ωB97M-V/C-PCM//B3LYP-D4 predicts that the aqueous cleavage of the Ti-N bond of Ti(NH2)3-NHTi(NH2)3 (a cluster model of a nitrogen-rich nitride of Ti) by HF2⁻ (3 further explicit waters, etchant at 1 mol/L, an alternative to the lowest path found, a path on which the metal first binds the new group) (remark: this method missed its lab check; the metal has fewer neighbors than in many solids, so may react far more easily than its film; the metal may hold too few waters; ωB97M-V's barriers on metals are below measured ones; forms with a further bridge, which can be much lower, were left out) has a Gibbs energy of activation at 25 °C taken as the largest increase from the reactants or any preceding minimum of 62.1 kJ mol⁻¹.
ωB97M-V/C-PCM//B3LYP-D4 predicts that the Zr-O bond scission of ZrF3-OSi(OH)3 by water in aqueous solution, as a cluster model of Zr silicate (3 further explicit waters, in pure water, hydrolysis) (remark: this method missed its lab check; the metal has fewer neighbors than in many solids, so may react far more easily than its film; the metal may hold too few waters; ωB97M-V's barriers on metals are below measured ones; forms with a further bridge, which can be much lower, were left out) has a Gibbs energy of activation at 25 °C taken as the largest increase from the reactants or any preceding minimum of 64.6 kJ mol⁻¹ and a lg(k/s⁻¹) per bond from Eyring theory in pure H2O at 25 °C of 1.5.
LC-ωPBE-D3(BJ)/SMD//B3LYP-D4 predicts that the aqueous cleavage of the Si-C bond of Si(OH)2F-CH3 (a cluster model of a low-k organosilicate) by water (helped by ethylenediamine) (3 further explicit waters, etchant at 1 mol/L, associative path) (remark: this method missed its lab check) has a Gibbs energy of activation at 25 °C taken as the largest increase from the reactants or any preceding minimum of 139.6 kJ mol⁻¹ and a base-10 logarithm of the per-bond Eyring rate in s⁻¹ at 25 °C and an etchant concentration of 1 mol L⁻¹ of -11.7.
r²SCAN-D4/SMD//B3LYP-D4 gives aqueous-phase B–O hydrolysis of the borosilicate glass model B(OH)2–OSi(OH)3 with H3O⁺ as the acid (6 further explicit waters, etchant at 1 mol/L, associative path) (remark: this method missed its lab check; probably too high, as the hydronium must stay beside the bond) a Gibbs energy of activation at 25 °C taken as the largest increase from the reactants or any preceding minimum of 45.4 kJ mol⁻¹ and a base-10 logarithm of the per-bond Eyring rate in s⁻¹ at 25 °C and an etchant concentration of 1 mol L⁻¹ of 4.8.
PBE0-D3(BJ)/SMD//B3LYP-D4 predicts that the aqueous-phase reaction of HF plus H3O⁺ with the titanium silicate model cluster TiF3–OSi(OH)3 that breaks the Ti–O bond (3 further explicit waters, etchant at 1 mol/L, its parts already together, a path on which the metal first binds the new group) (remark: this method missed its lab check; the metal has fewer neighbors than in many solids, so may react far more easily than its film; the metal may hold too few waters; ωB97M-V's barriers on metals are below measured ones; forms with a further bridge, which can be much lower, were left out) has a Gibbs energy of activation at 25 °C taken as the largest increase from the reactants or any preceding minimum of 28.0 kJ mol⁻¹ and a base-10 logarithm of the per-bond Eyring rate in s⁻¹ at 25 °C and a pre-associated etchant concentration of 1 mol L⁻¹ of 7.9.
DLPNO-CCSD(T)/CBS//B3LYP-D4 plus ωB97M-V/SMD solvation gives the aqueous cleavage of the Ge-H bond of GeH3-H by acid hydrolysis with H3O⁺ (3 further explicit waters, etchant at 1 mol/L, direct path with no adduct) (remark: this method missed its lab check; ωB97M-V's barriers for Ge and SiGe are far above those from measured etch rates) a Gibbs energy of activation at 25 °C taken as the largest increase from the reactants or any preceding minimum of 154.8 kJ mol⁻¹ and a base-10 logarithm of the per-bond Eyring rate in s⁻¹ at 25 °C and an etchant concentration of 1 mol L⁻¹ of -14.3.
ωB97M-V/C-PCM//B3LYP-D4 gives H3O⁺-assisted acid hydrolysis of the Ge-Ge σ bond in GeH(GeH3)2-GeH3 in water (cluster model of germanium) (3 further explicit waters, etchant at 1 mol/L, dissociative path) (remark: this method missed its lab check; ωB97M-V's barriers for Ge and SiGe are far above those from measured etch rates) a Gibbs energy of activation at 25 °C taken as the largest increase from the reactants or any preceding minimum of 210.7 kJ mol⁻¹ and a base-10 logarithm of the per-bond Eyring rate in s⁻¹ at 25 °C and an etchant concentration of 1 mol L⁻¹ of -24.1.
LC-ωPBE-D3(BJ)/SMD//B3LYP-D4 gives the aqueous cleavage of the Si-H bond of SiH2(GeH3)-H (a cluster model of SiGe) by OH⁻ with N(CH3)4⁺ (3 further explicit waters, etchant at 1 mol/L, its parts already together, associative path) (remark: this method missed its lab check) a Gibbs energy of activation at 25 °C taken as the largest increase from the reactants or any preceding minimum of 76.9 kJ mol⁻¹ and a base-10 logarithm of the per-bond Eyring rate in s⁻¹ at 25 °C and a pre-associated etchant concentration of 1 mol L⁻¹ of -0.7.
PBE0-D3(BJ)/SMD//B3LYP-D4 predicts that the cleavage of the Si-N bond in Si(NH2)(OH)2-NHSiH3 (Si3N4 cluster model) by aqueous F⁻ in the presence of NH4⁺ (3 further explicit waters, etchant at 1 mol/L, its parts already together, an alternative to the lowest path found, associative path) (remark: this method missed its lab check; ωB97M-V's Si-N barriers are far below those from measured etch rates) has a Gibbs energy of activation at 25 °C taken as the largest increase from the reactants or any preceding minimum of 65.4 kJ mol⁻¹.
PBE0-D3(BJ)/SMD//B3LYP-D4 gives Si–N bond cleavage in Si(NH2)2(OH)-N(SiH3)2 (a silicon nitride cluster model) by HF2⁻ with NH4⁺ in aqueous solution (3 further explicit waters, etchant at 1 mol/L, its parts already together, associative path) (remark: this method missed its lab check; probably overstates the barrier, as another protonated group would leave first; another path, with a much lower barrier, may be taken instead; ωB97M-V's Si-N barriers are far below those from measured etch rates) a Gibbs energy of activation at 25 °C taken as the largest increase from the reactants or any preceding minimum of 73.6 kJ mol⁻¹ and a base-10 logarithm of the per-bond Eyring rate in s⁻¹ at 25 °C and a pre-associated etchant concentration of 1 mol L⁻¹ of -0.1.
ωB97M-V/C-PCM//B3LYP-D4 gives H3PO4 attack on the Si-O bond of Si(OH)2-O in the Si(OH)2O(SiH2O)3 ring, a cluster model of SiO2, in water with H3O⁺ present (3 further explicit waters, etchant at 1 mol/L, its parts already together, an alternative to the lowest path found, associative path) (remark: this method missed its lab check) a Gibbs energy of activation at 25 °C taken as the largest increase from the reactants or any preceding minimum of 84.6 kJ mol⁻¹.
PBE0-D3(BJ)/SMD//B3LYP-D4 gives the aqueous-phase reaction of NH2O⁻ with SiH(OH)2-SiH3 (Si cluster model) that breaks the Si-Si bond (3 further explicit waters, etchant at 1 mol/L, associative path) (remark: this method missed its lab check) a Gibbs energy of activation at 25 °C taken as the largest increase from the reactants or any preceding minimum of 41.6 kJ mol⁻¹ and a base-10 logarithm of the per-bond Eyring rate in s⁻¹ at 25 °C and an etchant concentration of 1 mol L⁻¹ of 5.5.
ωB97M-V/C-PCM//B3LYP-D4 predicts that neutral Ti–O bond hydrolysis in Ti(OH)F2–OTi(OH)3 (TiO2 cluster model) in water (3 further explicit waters, in pure water, hydrolysis) (remark: this method missed its lab check; the metal has fewer neighbors than in many solids, so may react far more easily than its film; the metal may hold too few waters; ωB97M-V's barriers on metals are below measured ones; forms with a further bridge, which can be much lower, were left out) has a Gibbs energy of activation at 25 °C taken as the largest increase from the reactants or any preceding minimum of 60.6 kJ mol⁻¹ and a lg(k/s⁻¹) per bond from Eyring theory in pure H2O at 25 °C of 2.2.
PBE0-D3(BJ)/SMD//B3LYP-D4 gives the aqueous cleavage of the Si-Si bond of SiH-Si at a corner of a ten-atom cage cut from silicon and capped with H, as on a (111) face (a cluster model of silicon) by HF with H3O⁺ (3 further explicit waters, etchant at 1 mol/L, its parts already together, direct path with no adduct) (remark: this method missed its lab check) a Gibbs energy of activation at 25 °C taken as the largest increase from the reactants or any preceding minimum of 161.5 kJ mol⁻¹ and a base-10 logarithm of the per-bond Eyring rate in s⁻¹ at 25 °C and a pre-associated etchant concentration of 1 mol L⁻¹ of -15.5.
PBE0-D3(BJ)/SMD//B3LYP-D4 gives the aqueous oxidation of the Si-C bond in Si(OH)2F-CH2SiH3, a cluster model of SiC or SiCO, by peracetic acid (3 further explicit waters, etchant at 1 mol/L, multistep oxidation) (remark: this method missed its lab check) a Gibbs energy of activation at 25 °C taken as the largest increase from the reactants or any preceding minimum of 130.0 kJ mol⁻¹ and a base-10 logarithm of the per-bond Eyring rate in s⁻¹ at 25 °C and an etchant concentration of 1 mol L⁻¹ of -10.0.
r²SCAN-D4/SMD//B3LYP-D4 predicts that N(CH3)4⁺-assisted Si–O cleavage by aqueous OH⁻ in the Si(OSiH3)(OH)F-OSiH3 model of SiO2 (3 further explicit waters, etchant at 1 mol/L, its parts already together, associative path) (remark: this method missed its lab check) has a Gibbs energy of activation at 25 °C taken as the largest increase from the reactants or any preceding minimum of 55.5 kJ mol⁻¹ and a base-10 logarithm of the per-bond Eyring rate in s⁻¹ at 25 °C and a pre-associated etchant concentration of 1 mol L⁻¹ of 3.1.